Computed values

At the hybrid DFT (HSE06) level, an N dangling bond (backed by two Si) near the interface of Si₃N₄ on the polar faces of GaN (a-Si₃N₄/GaN(000-1) N-face, interface 2, 4.6 Å into the a-Si₃N₄) (remark: one site in one model; the glass itself may hold the carrier; the defect moves or rebonds away from this site; this method missed its lab check) shows a transition level above valence band of GaN (+1/0) of 0.82 eV.
According to hybrid DFT (HSE06), an N vacancy near the interface of Al2SiO5 on GaN(0001) (6.1 Å into the GaN from interface 2, the N face, (000-1), of GaN against Al2SiO5, at a site bonded to 4 Ga) (remark: one site in one model; not converged with the cell's size; an unsure charge correction; this method missed its lab check) has a transition level above valence band of GaN (+3/+1) of 0.90 eV, a transition level below conduction band of GaN (+3/+1) of 2.31 eV, a transition level above valence band of amorphous Al2SiO5 (+3/+1) of 1.85 eV and a transition level below conduction band of amorphous Al2SiO5 (+3/+1) of 3.86 eV.
At the hybrid DFT (HSE06) level, the N_O defect near the interface of SiO₂ with the polar faces of GaN (1.3 Å from the Ga-face GaN (0001) interface (interface 1) into the amorphous SiO₂, bonded to 1 Ga + 1 Si) (remark: one site in one model; this method missed its lab check) shows a transition level above valence band of GaN (0/-1) of 2.05 eV, a transition level below conduction band of GaN (0/-1) of 1.16 eV, a transition level above valence band of amorphous SiO2 (0/-1) of 3.09 eV and a transition level below conduction band of amorphous SiO2 (0/-1) of 4.38 eV.
According to TASK, V_Ga close to the coherent Al₀.₅Ga₀.₅N/GaN(0001) heterointerface, Al₀.₅Ga₀.₅N strained to GaN (1.0 Å into GaN from interface 1, Ga-polarity (0001) face of GaN touching Al₀.₅Ga₀.₅N, 4 bonds to N) (remark: one site in one model; a metastable level in HSE06; a broken-symmetry spin state; the same calculation in HSE06 missed its lab check) has a transition level above valence band of GaN (+1/0) of 0.01 eV.
At the DFT (r2SCAN) level, an N vacancy with added 2 H near the interface of pseudomorphic Al0.25Ga0.75N on GaN(0001) (depth 1.6 Å in the GaN, Ga-polar (0001) face against Al₀.₂₅Ga₀.₇₅N, interface 1) (remark: one site in one model; one charge is only metastable; the same calculation in HSE06 missed its lab check) shows a transition level above valence band of GaN (+1/0) of 2.74 eV, a transition level above valence band of GaN (+1/-1) of 2.65 eV and a transition level above valence band of GaN (0/-1) of 2.56 eV.
According to hybrid DFT (HSE06), Ca on Ga's site with added H near the interface of Al2O3 on GaN(0001) (depth 3.3 Å in the GaN, Ga-polar (0001) face against Al₂O₃, interface 1) (remark: one site in one model; a metastable level; involves a charge at which the stack's own anions bond to each other; this method missed its lab check) has a transition level above valence band of GaN (+2/+1) of 0.54 eV.
According to DFT (r2SCAN), oxygen vacancy near the HfO₂/GaN(0001) interface (3.9 Å from the N-face GaN (000-1) interface (interface 2) into the amorphous HfO₂, bonded to 4 Hf) (remark: one site in one model; one charge is only metastable; the glass itself may hold the carrier; the defect moves or rebonds away from this site; a lower structure may be missing; the same calculation in HSE06 missed its lab check) has a transition level above valence band of GaN (+2/0) of 2.95 eV.